First-principles data

optB88-vdW predicts that W₃Ta₅(110) [P4/mmm] (11.4 Å thick film) (remark: doubtful: it includes the strain energy of another functional's geometry) has a γ_surf of 3.0 J m-2.